Calculated properties

## reaction Al(C2H5)3(g) + Ni(CO)4(g) → NiAl(s) + 3 C2H4(g) + 4 CO(g) + 3/2 H2(g)
ωB97M-V with measured sublimation enthalpies and rev-vdW-DF2's formation energy of the solid results
remark: this method missed its lab check
reaction enthalpy at 298 K: 1.98 eV

## SiH3(NiPr2) bound to hydroxylated α-Al2O3(0001), areal density of bridging OH 15.3/nm², undissociated, 0.73 molecules/nm²
rev-vdW-DF2//r2SCAN+rVV10 results
remark: not checked against measurements
adsorption energy, negative when adsorption is favourable: -0.58 eV

## HfI4 adsorbed at the bare (100) facet of TiN, undissociated, 0.86 molecules/nm²
r2SCAN+rVV10 results
remark: this method missed its lab check
adsorption energy, negative when adsorption is favourable: -3.92 eV

## gas-phase dissociation As(NMe2)2⁻ → As(NMe2)⁻ + NMe2
ωB97M-V//ωB97X-D3(BJ) results
remark: not checked against measurements
fragmentation energy at 0 K: 2.36 eV

## gas-phase dissociative ionization e⁻ + InMe2(vinyl) → InMe(vinyl)⁺ + CH3 + 2 e⁻
B2GP-PLYP-D3(BJ)//ωB97X-D3(BJ) results
remark: not checked against measurements
thermodynamic threshold energy at 0 K: 8.50 eV

## metathesis reaction MoOF4 + Si2H6 → MoH(O)F3 + SiH3SiH2F in the gas phase
PBE0-D3(BJ)//ωB97X-D3(BJ) results
remark: not checked against measurements
reaction enthalpy ΔHr (298 K): -0.1 kJ mol⁻¹

## tetragonal (P42/nmc) HfO2 doped with 6.25 at.% Si (cation basis), Hf30Si2O64 SQS supercell, one configuration, matched to the polar phase's (111) plane at -2% biaxial strain, own lowest-energy orientation
r2SCAN+rVV10 results
remark: this method missed its lab check; the tetragonal cell is distorted, and is tetragonal only on average
mean static dielectric constant at fixed strain: 25.6
static permittivity normal to the film at fixed strain, with its fourfold axis at about 55° to the film's normal: 22.4
smallest principal static relative permittivity, strain-clamped: 17.9
intermediate principal static κ at fixed strain: 23.0
greatest principal value of the static relative permittivity tensor at zero strain change: 35.8

## body-centered cubic Li
RPBE + Boltzmann transport with electron-phonon scattering results
phonon-limited electrical resistivity at 295 K: 10.3 μΩ-cm
phonon-limited electron mean free path at 295 K, calculated as ρλ divided by the phonon-limited resistivity: 9.43 nm